DFT results

Formula & Case & Theory & Remark & Result \\
\hline
amorphous Al$_2$O$_3$ surface with an OH density of 7.2 nm⁻² & reaction [CH3S]* + MoCl5 → Cl* + [CH3S]MoCl4 at a full inhibitor layer of methanethiol (bound by MeSH + OH* → CH3S* + H2O; 4.5 per nm²), cell footprint 1.11 nm², gas pressure set to 10 Pa & transition-state theory on optB88-vdW//r2SCAN+rVV10 & not checked against measurements; from a constrained structure, not a true saddle; one patch of a glass that a learned potential made; the products lie above the transition state; the slab has a lower form; with estimated vibrations & E$_a$(from adsorbed state, 400 °C) in the Arrhenius rate law 0.32 eV; common logarithm of the forward reaction rate coefficient (per second, from the adsorbed state) at 400 °C 10.8; log10 of the fraction of impinging molecules that react at 400 °C 0.0 \\
bare Co(0001) & reaction AcOH → OAc* + H* (by O-H scission; AcOH = acetic acid), 0.84 nm² cell, gas at 10 Pa & transition-state theory on rev-vdW-DF2//r2SCAN+rVV10 & this method missed its lab check on sticking probabilities & E$_a$(from adsorbed state, 250 °C) in the Arrhenius rate law 0.32 eV; common logarithm of the forward reaction rate coefficient (per second, from the adsorbed state) at 250 °C 9.6; log10(k$_{rev}$/s⁻¹) at 250 °C 3.0; log10 of the fraction of impinging molecules that react at 250 °C -0.8 \\
amorphous HfO$_2$ surface with an OH density of 6.7 nm⁻² & reaction O-H* + Hf(NEtMe)4 → O-Hf(NEtMe)3* + HNEtMe (Hf(NEtMe)4 = tetrakis(ethylmethylamido)hafnium) at a full inhibitor layer of butanethiol (bound by BuSH + OH* → C4H9S* + H2O; 3.3 per nm²), less one molecule per cell,, cell footprint 1.19 nm², gas pressure set to 10 Pa & transition-state theory on r2SCAN+rVV10 & not checked against measurements; one patch of a glass that a learned potential made; with estimated vibrations & E$_a$(from adsorbed state, 250 °C) in the Arrhenius rate law 0.08 eV; log10 of the prefactor of the reaction from the adsorbed state in s⁻¹ at 250 °C 11.0; common logarithm of the forward reaction rate coefficient (per second, from the adsorbed state) at 250 °C 10.2; log10(k$_{rev}$/s⁻¹) at 250 °C 6.5; Arrhenius activation energy for product desorption into the gas phase at 250 °C 0.23 eV; log₁₀ of the Arrhenius prefactor for desorption of the gaseous reaction product, in s⁻¹, at 250 °C 14.9 \\
bare Ru(0001) & reaction RuO4 → RuO3* + O* at a full inhibitor layer of CF3COOH (bound by CF3COOH → C2O2F3* + ½ H2; 6.3 per nm²), less one molecule per cell,, 1.57 nm² cell, gas at 10 Pa & transition-state theory on optB88-vdW//r2SCAN+rVV10 & not checked against measurements; from a constrained structure, not a true saddle; the inhibitors move aside, over an unknown barrier; the rate leaves out the wait in a deeper state, so may be far too fast; the top may be a constrained point on the way into the layer; with estimated vibrations & E$_a$(from adsorbed state, 250 °C) in the Arrhenius rate law 0.96 eV; common logarithm of the forward reaction rate coefficient (per second, from the adsorbed state) at 250 °C 2.8; log10(k$_{rev}$/s⁻¹) at 250 °C -33.2; log10 of the fraction of impinging molecules that react at 250 °C -10.7 \\
bare TiN(100) & reaction MoCl5 → MoCl4* + Cl* at a full inhibitor layer of CF3COOH (bound by CF3COOH → C2O2F3* + ½ H2; 5.6 per nm²), 1.78 nm² cell, gas at 10 Pa & transition-state theory on rev-vdW-DF2//r2SCAN+rVV10 & not checked against measurements; from a constrained structure, not a true saddle; with estimated vibrations & E$_a$(from adsorbed state, 400 °C) in the Arrhenius rate law 3.05 eV; common logarithm of the forward reaction rate coefficient (per second, from the adsorbed state) at 400 °C -12.0; log10 of the fraction of impinging molecules that react at 400 °C -27.8 \\
amorphous SiO$_2$ surface with an OH density of 4.1 nm⁻² & reaction O-H* + AlMe2(OiPr) → O-AlMe2* + iPrOH (AlMe2(OiPr) = isopropoxodimethylaluminium) at a full inhibitor layer of (dimethylamino)trimethylsilane (bound by SiMe3(NMe2) + H* → SiC3H9* + C2H7N; 2.8 per nm²), less one molecule per cell,, cell footprint 1.45 nm², gas pressure set to 10 Pa & transition-state theory on rev-vdW-DF2//r2SCAN+rVV10 & not checked against measurements; from a constrained structure, not a true saddle; one patch of a glass that a learned potential made; the slab has a lower form; the true top may be higher; with estimated vibrations & E$_a$(from adsorbed state, 250 °C) in the Arrhenius rate law 0.42 eV; common logarithm of the forward reaction rate coefficient (per second, from the adsorbed state) at 250 °C 9.0; log10(k$_{rev}$/s⁻¹) at 250 °C 6.1; log10 of the fraction of impinging molecules that react at 250 °C -2.5 \\
clean Cu(111) surface & reaction HfCp(NMe2)3 → C11H22HfN3* + H* (by C-H scission; HfCp(NMe2)3 = (cyclopentadienyl)tris(dimethylamido)hafnium) at a full inhibitor layer of acetylacetone (enol) (bound by Hacac → C5H7O2* + ½ H2; 2.7 per nm²), cell footprint 1.48 nm², gas pressure set to 10 Pa & transition-state theory on optB88-vdW//r2SCAN+rVV10 & not checked against measurements; the inhibitors move aside, over an unknown barrier; with estimated vibrations & E$_a$(from adsorbed state, 250 °C) in the Arrhenius rate law 1.29 eV; common logarithm of the forward reaction rate coefficient (per second, from the adsorbed state) at 250 °C 0.3; log10 of the fraction of impinging molecules that react at 250 °C -10.1 \\
a-Si$_3$N$_4$ with 4.3 NH$_2$/nm² and 4.3 NH/nm² & reaction PH2(tBu) → C4H10P* + H* (by P-H scission, with the H going to the surface's N, opening one of the surface's Si-N bonds; PH2(tBu) = (tert-butyl)phosphine), cell footprint 1.16 nm², gas pressure set to 10 Pa & transition-state theory on ωB97M-V//r2SCAN+rVV10 & r2SCAN+rVV10 missed its lab check on sticking probabilities; its edge-sharing tetrahedra may be unusually reactive; one patch of a glass that a learned potential made; the slab has a lower form & E$_a$(from adsorbed state, 250 °C) in the Arrhenius rate law 1.95 eV; common logarithm of the forward reaction rate coefficient (per second, from the adsorbed state) at 250 °C -7.4; log10(k$_{rev}$/s⁻¹) at 250 °C 3.5; log10 of the one-way (forward) rate per site in s⁻¹ at 250 °C, with no reverse reaction -14.8 \\
amorphous TiO$_2$ surface with an OH density of 4.1 nm⁻² & reaction O-H* + Mo(NtBu)2(NMe2)2 → O-Mo(NtBu)2(NMe2)* + HNMe2 (Mo(NtBu)2(NMe2)2 = bis(tert-butylimido)bis(dimethylamido)molybdenum), cell footprint 1.46 nm², gas pressure set to 10 Pa & transition-state theory on rev-vdW-DF2//r2SCAN+rVV10 & this method missed its lab check on sticking probabilities; a lower path may exist; one patch of a glass that a learned potential made; with estimated vibrations & E$_a$(from adsorbed state, 250 °C) in the Arrhenius rate law 0.16 eV; common logarithm of the forward reaction rate coefficient (per second, from the adsorbed state) at 250 °C 12.3; log10(k$_{rev}$/s⁻¹) at 250 °C 3.7; log10 of the fraction of impinging molecules that react at 250 °C -0.7 \\
hydroxylated monoclinic ZrO$_2$($\bar{1}$11) with 4.5 bridging OH nm⁻² & reaction MoCl5 → MoCl4* + Cl*, cell footprint 1.33 nm², gas pressure set to 10 Pa & transition-state theory on HSE06-D3(BJ)//r2SCAN+rVV10 & r2SCAN+rVV10 missed its lab check on sticking probabilities; an unconfirmed saddle; includes a rearrangement of the surface; other bonds change too; the saddle may be that of another motion; with estimated vibrations & E$_a$(from adsorbed state, 250 °C) in the Arrhenius rate law 0.41 eV; common logarithm of the forward reaction rate coefficient (per second, from the adsorbed state) at 250 °C 8.9; log10 of the one-way (forward) rate per site in s⁻¹ at 250 °C, with no reverse reaction 4.1 \\
clean Mo(110) surface & reaction Mo(NtBu)2(NMe2)2 → Mo(NtBu)2(NMe2)* + NMe2* (Mo(NtBu)2(NMe2)2 = bis(tert-butylimido)bis(dimethylamido)molybdenum) at a full inhibitor layer of acetylacetone (enol) (bound by Hacac → C5H7O2* + ½ H2; 3.3 per nm²), less one molecule per cell,, cell footprint 1.54 nm², gas pressure set to 10 Pa & transition-state theory on rev-vdW-DF2//r2SCAN+rVV10 & not checked against measurements; with estimated vibrations & E$_a$(from adsorbed state, 250 °C) in the Arrhenius rate law 1.69 eV; common logarithm of the forward reaction rate coefficient (per second, from the adsorbed state) at 250 °C -7.8; log10 of the one-way (forward) rate per site in s⁻¹ at 250 °C, with no reverse reaction -17.0 \\
clean W(110) surface & reaction HfCl4 → HfCl3* + Cl* at a full inhibitor layer of 1,2-ethanedithiol (bound by ethanedithiol → C2H4* + 2 S* + H2; 2.0 per nm²), less one molecule per cell,, cell footprint 1.48 nm², gas pressure set to 10 Pa & transition-state theory on r2SCAN+rVV10 & not checked against measurements; from a constrained structure, not a true saddle; the inhibitors move aside, over an unknown barrier; with estimated vibrations & E$_a$(from adsorbed state, 250 °C) in the Arrhenius rate law 0.16 eV; log10 of the prefactor of the reaction from the adsorbed state in s⁻¹ at 250 °C 13.1; common logarithm of the forward reaction rate coefficient (per second, from the adsorbed state) at 250 °C 11.6; log10(k$_{rev}$/s⁻¹) at 250 °C 12.5; log10 of the one-way (forward) rate per site in s⁻¹ at 250 °C, with no reverse reaction 4.1 \\
amorphous WO3 with 4.1 OH per nm² (a model of tungsten's native oxide) & reaction O-H* + Ru(acac)2(CO)2 → O-Ru(acac)(CO)2* + Hacac (Ru(acac)2(CO)2 = bis(acetylacetonato)dicarbonylruthenium), 1.46 nm² cell, gas at 10 Pa & transition-state theory on optB88-vdW//r2SCAN+rVV10 & r2SCAN+rVV10 missed its lab check on sticking probabilities; a higher saddle may lie on the way; one patch of a glass that a learned potential made; the saddle covers only part of the step & E$_a$(from adsorbed state, 250 °C) in the Arrhenius rate law 0.99 eV; common logarithm of the forward reaction rate coefficient (per second, from the adsorbed state) at 250 °C 3.8; log10(k$_{rev}$/s⁻¹) at 250 °C 7.3; log10 of the fraction of impinging molecules that react at 250 °C -3.0 \\
clean Pt(111) surface & reaction [C4H9S]* + MoO2Cl2 → Cl* + [C4H9S]MoO2Cl at a full inhibitor layer of butanethiol (bound by BuSH → C4H9S* + ½ H2; 5.4 per nm²), cell footprint 1.67 nm², gas pressure set to 10 Pa & transition-state theory on rev-vdW-DF2//r2SCAN+rVV10 & not checked against measurements; from a constrained structure, not a true saddle; the top may be a constrained point on the way into the layer; with estimated vibrations & E$_a$(from adsorbed state, 400 °C) in the Arrhenius rate law 2.08 eV; common logarithm of the forward reaction rate coefficient (per second, from the adsorbed state) at 400 °C -3.4; log10 of the fraction of impinging molecules that react at 400 °C -17.1 \\
AlN(0001) surface terminated by NH$_2$ on three quarters of the top Al and by NH$_3$ on the remaining quarter & reaction N-H* + HfCp2Me2 → N-Hf(C5H5)2Me* + CH4 (HfCp2Me2 = bis(cyclopentadienyl)dimethylhafnium), cell footprint 1.00 nm², gas pressure set to 10 Pa & transition-state theory on r2SCAN+rVV10 & this method missed its lab check on sticking probabilities; a higher saddle may lie on the way; an approximate top, which may be no true saddle; the polar slab has an unscreened field; the saddle may be that of another motion; with estimated vibrations & E$_a$(from adsorbed state, 250 °C) in the Arrhenius rate law 2.23 eV; log10 of the prefactor of the reaction from the adsorbed state in s⁻¹ at 250 °C 11.9; common logarithm of the forward reaction rate coefficient (per second, from the adsorbed state) at 250 °C -9.6; log10(k$_{rev}$/s⁻¹) at 250 °C -5.8; log10 of the fraction of impinging molecules that react at 250 °C -21.3 \\